DFT results

| Formula | Space group | System | Functional | Remark | Result |
|---|---|---|---|---|---|
| Al1 Li2 P1 Te1 | P4/mmm, no. 123 | - | GGA-PBEsol | - | density of states within about 0.2 eV of the Fermi level 0.186 states/eV per atom |
| Fe2 Ga1 La1 Sn2 | P2$_{1}$/m, no. 11 | - | GGA-PBE | - | largest spin moment on one atom 1.780 μB |
| Cu2 In1 O4 Sc1 | C2/m, no. 12 | - | GGA-PBEsol | - | calculated band gap 1.17 eV |
| ordered Hf$_{0.5}$Zr$_{0.5}$Se$_{2}$ | P$\bar{3}$m1, no. 164 | (0001) in-plane biaxial strain of +2.25% | PBE+D3(BJ) | - | energy relative to the unstrained cell 9.937 meV/atom; mean in-plane stress, positive in tension 2.842 GPa |
| AuCu6 | R-3m | - | EAM (force field) | without LO-TO splitting | highest zone-center phonon frequency 263 cm⁻¹ |
| Ge2 Sb1 Te5 V1 | P3m1, no. 156 | (0001) in-plane biaxial strain of +1.6% | HSE | - | largest spin moment on one atom 2.115 μB |
| yttrium tritelluride | Cmcm, no. 63 | - | PBE+D3(BJ) | - | longest distance from Te to its first shell of neighbours 3.272 Å |
| Al2 Sc1 | Fd$\bar{3}$m, no. 227 | lattice parameters set to ErAl$_{2}$ values | MACE-MPA-0 (machine-learned potential) | - | longitudinal speed of sound in a polycrystal 6.885 km/s; transverse speed of sound in a polycrystal 4.363 km/s; elastic Debye temperature 526.0 K |